Simulation summary

We ran r²SCAN on the C-N pair (interstitial C and interstitial N) in Mo (Im-3m) (108-site supercell, 3.11 Å apart, sharing 2 host neighbours, C beside 6 Mo, N beside 6 Mo) (remark: not checked against measurements; the interaction reaches far, so further shells and periodic images may matter) and found that its binding energy (positive if they attract) is 0.293 eV.